[r2SCAN + spin-orbit coupling] AlSnSe2 in I4/mcm, n-type carriers (remark: The undoped crystal's own electrons and holes change the coefficient by 10 μV/K or more up to 10²¹ per cm³ at 300 K, up to 10²¹ at 600 K and up to 10²¹ at 900 K, and the second set's often at heavier doping and lower temperature too. Those values hang on the overlap, and on giving electrons and holes the same relaxation time. r2SCAN can close a real gap. HSE06 gives these bands no gap): Seebeck coefficient at 600 K (doping 1e+18 per cm³) = -7 μV/K, Seebeck coefficient at 600 K (doping 1e+19 per cm³) = -7 μV/K, Seebeck coefficient at 600 K (doping 1e+20 per cm³) = -7 μV/K, Seebeck coefficient at 600 K (doping 1e+21 per cm³) = -4 μV/K
[HSE06 + spin-orbit coupling] Ba6SrZr(BO3)6 in R-3, n-type carriers (remark: The electrons are so heavy that they may hop rather than move in bands, which the calculation assumes): Seebeck coefficient at 600 K (doping 1e+18 per cm³) = -800 μV/K, Seebeck coefficient at 600 K (doping 1e+19 per cm³) = -602 μV/K, Seebeck coefficient at 600 K (doping 1e+20 per cm³) = -403 μV/K, Seebeck coefficient at 600 K (doping 1e+21 per cm³) = -203 μV/K
[r2SCAN + spin-orbit coupling] RuSbAs in Pmn21, electrons (remark: The undoped crystal's own electrons and holes change the coefficient by 10 μV/K or more up to 10¹⁹ per cm³ at 600 K and up to 10²⁰ at 900 K, and the second set's often at heavier doping and lower temperature too. Those values, of which some even have their sign reversed, hang on the gap, and on giving electrons and holes the same relaxation time. r2SCAN usually makes a gap too narrow. HSE06 gives these bands a gap of 0.72 eV): Seebeck coefficient at 600 K (doping 1e+18 per cm³) = 4 μV/K, Seebeck coefficient at 600 K (doping 1e+19 per cm³) = -296 μV/K, Seebeck coefficient at 600 K (doping 1e+20 per cm³) = -240 μV/K, Seebeck coefficient at 600 K (doping 1e+21 per cm³) = -98 μV/K
[r2SCAN + spin-orbit coupling] valentinite (antimony trioxide), p-type carriers: Seebeck coefficient at 600 K (doping 1e+18 per cm³) = 625 μV/K, Seebeck coefficient at 600 K (doping 1e+19 per cm³) = 428 μV/K, Seebeck coefficient at 600 K (doping 1e+20 per cm³) = 241 μV/K, Seebeck coefficient at 600 K (doping 1e+21 per cm³) = 108 μV/K
[r2SCAN + spin-orbit coupling] CuCdAlS3 in Cm, n-type carriers: Seebeck coefficient at 600 K (doping 1e+18 per cm³) = -388 μV/K, Seebeck coefficient at 600 K (doping 1e+19 per cm³) = -200 μV/K, Seebeck coefficient at 600 K (doping 1e+20 per cm³) = -67 μV/K
[HSE06 + spin-orbit coupling] Ba3Zn2As4 in C2/m, p-type carriers: Seebeck coefficient at 600 K (doping 1e+18 per cm³) = -6 μV/K, Seebeck coefficient at 600 K (doping 1e+19 per cm³) = 1 μV/K, Seebeck coefficient at 600 K (doping 1e+20 per cm³) = 60 μV/K, Seebeck coefficient at 600 K (doping 1e+21 per cm³) = 17 μV/K
[HSE06 + spin-orbit coupling] SrTi(AsO4)2 in C2/m, p-type carriers: Seebeck coefficient at 600 K (doping 1e+18 per cm³) = 772 μV/K, Seebeck coefficient at 600 K (doping 1e+19 per cm³) = 573 μV/K, Seebeck coefficient at 600 K (doping 1e+20 per cm³) = 375 μV/K, Seebeck coefficient at 600 K (doping 1e+21 per cm³) = 180 μV/K
[HSE06 + spin-orbit coupling] Ge3As2P in C2/m, electrons: Seebeck coefficient at 600 K (doping 1e+18 per cm³) = -619 μV/K, Seebeck coefficient at 600 K (doping 1e+19 per cm³) = -423 μV/K, Seebeck coefficient at 600 K (doping 1e+20 per cm³) = -240 μV/K, Seebeck coefficient at 600 K (doping 1e+21 per cm³) = -101 μV/K
[r2SCAN + spin-orbit coupling] In2(C2O4)(SeO3)2·4H2O in P-1, p-type carriers: Seebeck coefficient at 600 K (doping 1e+18 per cm³) = 715 μV/K, Seebeck coefficient at 600 K (doping 1e+19 per cm³) = 517 μV/K, Seebeck coefficient at 600 K (doping 1e+20 per cm³) = 319 μV/K, Seebeck coefficient at 600 K (doping 1e+21 per cm³) = 122 μV/K
[r2SCAN + spin-orbit coupling] Ca3ZnGe5O14 in P321, n-type carriers: Seebeck coefficient at 600 K (doping 1e+18 per cm³) = -464 μV/K, Seebeck coefficient at 600 K (doping 1e+19 per cm³) = -270 μV/K, Seebeck coefficient at 600 K (doping 1e+20 per cm³) = -104 μV/K
[r2SCAN + spin-orbit coupling] hafnium diphosphide (HfP2) in Pnma, n-type carriers (remark: The undoped crystal's own electrons and holes change the coefficient by 10 μV/K or more up to 10²¹ per cm³ at 300 K, up to 10²¹ at 600 K and up to 10²¹ at 900 K, and the second set's often at heavier doping and lower temperature too. Those values hang on the overlap, and on giving electrons and holes the same relaxation time. r2SCAN can close a real gap. HSE06 gives these bands no gap): Seebeck coefficient at 600 K (doping 1e+18 per cm³) = -3 μV/K, Seebeck coefficient at 600 K (doping 1e+19 per cm³) = -3 μV/K, Seebeck coefficient at 600 K (doping 1e+20 per cm³) = -4 μV/K, Seebeck coefficient at 600 K (doping 1e+21 per cm³) = -19 μV/K
[HSE06 + spin-orbit coupling] Ba3ThSe7 in Imm2, p-type carriers: Seebeck coefficient at 600 K (doping 1e+18 per cm³) = 680 μV/K, Seebeck coefficient at 600 K (doping 1e+19 per cm³) = 482 μV/K, Seebeck coefficient at 600 K (doping 1e+20 per cm³) = 289 μV/K, Seebeck coefficient at 600 K (doping 1e+21 per cm³) = 113 μV/K
[r2SCAN + spin-orbit coupling] Sb2Te2S in R-3m, p-type carriers (remark: The undoped crystal's own electrons and holes change the coefficient by 10 μV/K or more up to 10¹⁸ per cm³ at 300 K, up to 10¹⁹ at 600 K and up to 10¹⁹ at 900 K, and the second set's often at heavier doping and lower temperature too. Those values hang on the gap, and on giving electrons and holes the same relaxation time. r2SCAN usually makes a gap too narrow. HSE06 gives these bands a gap of 0.15 eV): Seebeck coefficient at 600 K (doping 1e+18 per cm³) = 62 μV/K, Seebeck coefficient at 600 K (doping 1e+19 per cm³) = 227 μV/K, Seebeck coefficient at 600 K (doping 1e+20 per cm³) = 188 μV/K, Seebeck coefficient at 600 K (doping 1e+21 per cm³) = 85 μV/K
[HSE06 + spin-orbit coupling] calcium peroxide (CaO2) in Immm, n-type carriers: Seebeck coefficient at 600 K (doping 1e+18 per cm³) = -655 μV/K, Seebeck coefficient at 600 K (doping 1e+19 per cm³) = -457 μV/K, Seebeck coefficient at 600 K (doping 1e+20 per cm³) = -264 μV/K, Seebeck coefficient at 600 K (doping 1e+21 per cm³) = -105 μV/K
[HSE06 + spin-orbit coupling] Th(NO3)2(OH)2·2H2O in C2/c, n-type carriers (remark: The electrons are so heavy that they may hop rather than move in bands, which the calculation assumes): Seebeck coefficient at 600 K (doping 1e+18 per cm³) = -743 μV/K, Seebeck coefficient at 600 K (doping 1e+19 per cm³) = -544 μV/K, Seebeck coefficient at 600 K (doping 1e+20 per cm³) = -346 μV/K, Seebeck coefficient at 600 K (doping 1e+21 per cm³) = -148 μV/K
[r2SCAN + spin-orbit coupling] barium hexafluorogermanate (BaGeF6) in R-3m, p-type carriers: Seebeck coefficient at 600 K (doping 1e+18 per cm³) = 751 μV/K, Seebeck coefficient at 600 K (doping 1e+19 per cm³) = 552 μV/K, Seebeck coefficient at 600 K (doping 1e+20 per cm³) = 355 μV/K, Seebeck coefficient at 600 K (doping 1e+21 per cm³) = 168 μV/K
[HSE06 + spin-orbit coupling] gallium(III) selenide (Ga2Se3) in I41md, n-type carriers: Seebeck coefficient at 600 K (doping 1e+18 per cm³) = -602 μV/K, Seebeck coefficient at 600 K (doping 1e+19 per cm³) = -405 μV/K, Seebeck coefficient at 600 K (doping 1e+20 per cm³) = -218 μV/K, Seebeck coefficient at 600 K (doping 1e+21 per cm³) = -83 μV/K
[HSE06 + spin-orbit coupling] Y3In3ZrSe8 in R-3m, n-type carriers: Seebeck coefficient at 600 K (doping 1e+18 per cm³) = -338 μV/K, Seebeck coefficient at 600 K (doping 1e+19 per cm³) = -382 μV/K, Seebeck coefficient at 600 K (doping 1e+20 per cm³) = -192 μV/K, Seebeck coefficient at 600 K (doping 1e+21 per cm³) = -73 μV/K
[r2SCAN + spin-orbit coupling] CuGaTeS in Cc, n-type carriers: Seebeck coefficient at 600 K (doping 1e+18 per cm³) = -340 μV/K, Seebeck coefficient at 600 K (doping 1e+19 per cm³) = -168 μV/K, Seebeck coefficient at 600 K (doping 1e+20 per cm³) = -108 μV/K
[r2SCAN + spin-orbit coupling] KZn2(BO3)Cl2 in R32, electrons: Seebeck coefficient at 600 K (doping 1e+18 per cm³) = -495 μV/K, Seebeck coefficient at 600 K (doping 1e+19 per cm³) = -300 μV/K, Seebeck coefficient at 600 K (doping 1e+20 per cm³) = -126 μV/K
[r2SCAN + spin-orbit coupling] SnGe2F6 in C2/c, p-type carriers: Seebeck coefficient at 600 K (doping 1e+18 per cm³) = 732 μV/K, Seebeck coefficient at 600 K (doping 1e+19 per cm³) = 533 μV/K, Seebeck coefficient at 600 K (doping 1e+20 per cm³) = 335 μV/K, Seebeck coefficient at 600 K (doping 1e+21 per cm³) = 140 μV/K
[HSE06 + spin-orbit coupling] elpasolite Cs2NaScF6, n-type carriers (remark: The electrons are so heavy that they may hop rather than move in bands, which the calculation assumes): Seebeck coefficient at 600 K (doping 1e+18 per cm³) = -885 μV/K, Seebeck coefficient at 600 K (doping 1e+19 per cm³) = -686 μV/K, Seebeck coefficient at 600 K (doping 1e+20 per cm³) = -488 μV/K, Seebeck coefficient at 600 K (doping 1e+21 per cm³) = -289 μV/K
[r2SCAN + spin-orbit coupling] LaAgO2 in R-3m, holes: Seebeck coefficient at 600 K (doping 1e+18 per cm³) = 859 μV/K, Seebeck coefficient at 600 K (doping 1e+19 per cm³) = 661 μV/K, Seebeck coefficient at 600 K (doping 1e+20 per cm³) = 464 μV/K, Seebeck coefficient at 600 K (doping 1e+21 per cm³) = 270 μV/K
[r2SCAN + spin-orbit coupling] barium pyrovanadate (Ba2V2O7) in P-1, n-type carriers (remark: The electrons are so heavy that they may hop rather than move in bands, which the calculation assumes): Seebeck coefficient at 600 K (doping 1e+18 per cm³) = -797 μV/K, Seebeck coefficient at 600 K (doping 1e+19 per cm³) = -598 μV/K, Seebeck coefficient at 600 K (doping 1e+20 per cm³) = -400 μV/K, Seebeck coefficient at 600 K (doping 1e+21 per cm³) = -202 μV/K